First-principles data

r2SCAN+rVV10 run on CuC5 in P-3m1, no. 164 finished: calculated density = 5.18 g/cc, energy relative to competing phases = 97 meV/atom, cohesive energy per atom = 7.02 eV atom⁻¹, N(E_F) = 0.07 per eV per atom
DFT-r2SCAN run on Co3C2 in P-3m1 finished: formation energy from the elements = 0.11 eV atom⁻¹
DFT-r2SCAN run on zinc-blende MnSb finished: formation energy from the elements = 0.09 eV atom⁻¹; vs measured: MnSb (hexagonal, P63/mmc): formation enthalpy -27.2 kJ/mol (298 K)
r2SCAN+rVV10 run on YScSe3 in Cmcm, no spin finished: formation energy from the elements = -2.08 eV atom⁻¹
DFT-r2SCAN run on CoSnGe in P21 finished: V/N = 20.8 Å3/atom
r2SCAN+rVV10 run on GaO(CO2)F in P6_3mc, no. 186 finished: calculated density = 3.20 g/cc, energy relative to competing phases = 152 meV/atom, cohesive energy per atom = 5.15 eV atom⁻¹
DFT-r2SCAN run on SrZn2Te2O7 in C2 finished: calculated density = 5.15 g/cc, cohesive energy per atom = 4.09 eV atom⁻¹
r2SCAN+rVV10 run on Sn2(PO4)F in P4/nmm finished: theoretical E_g^dir = 0.65 eV
DFT-r2SCAN run on K2ZnSi in Cmcm, no. 63 finished: total magnetic moment per atom = 0.00 Bohr magnetons per atom
DFT-r2SCAN run on Co3B2 in Pnma, no. 62 finished: V/N = 8.6 Å3/atom
DFT-r2SCAN run on Sn3BN5 in Pbam, no. 55 finished: calculated density = 7.01 g/cc, cohesive energy per atom = 4.58 eV atom⁻¹
DFT-r2SCAN run on Nb12B2N5 in Cm, no. 8, NSP calculation finished: G = 127 GPa, modulus of elasticity in tension = 328 GPa
r2SCAN+rVV10 run on Sr2AuCdSnBi in P3m1, no. 156, (01-12) facet (remark: perhaps lowered by a distortion) finished: surface energy σ = 0.74 J m⁻²
DFT-r2SCAN run on LaMoN3 in C2/c, no. 15 finished: r2SCAN-calculated ε_inf = 7.18
r2SCAN+rVV10 run on AgGeSiTe4 in P2/c, no. 13 finished: formation energy from the elements = -0.05 eV atom⁻¹
DFT-HSE06 run on LaBN2 in P-1, no. 2 finished: theoretical bandgap = 3.22 eV
DFT-r2SCAN run on ZnW2O5 in Cmmm finished: total magnetic moment per atom = 0.00 Bohr magnetons per atom
DFT-HSE06 run on Fe2O3 in P-6m2, no. 187 finished: theoretical bandgap = 3.90 eV; vs measured: Fe2O3 (R-3c): band gap 2.1 eV (300 K)
DFT-r2SCAN run on Fe7Al in Im-3m, no. 229 finished: formation energy from the elements = -0.10 eV atom⁻¹
r2SCAN+rVV10 run on ordered AlAs0.8P0.2 in I-4m2, no. 119 finished: calculated density = 3.48 g/cc, energy relative to competing phases = 3 meV/atom, cohesive energy per atom = 4.08 eV atom⁻¹
DFT-r2SCAN run on Re4MnSi2 in Cmme, no spin finished: V/N = 13.1 Å3/atom
DFT-r2SCAN run on CuCrO4 in Cmcm finished: total magnetic moment per atom = 0.00 Bohr magnetons per atom
DFT-r2SCAN run on HfMo4C5 in I4/m, no. 87 finished: V/N = 10.8 Å3/atom
DFT-r2SCAN run on Tc7Al in P-6m2, no spin finished: formation energy from the elements = -0.08 eV atom⁻¹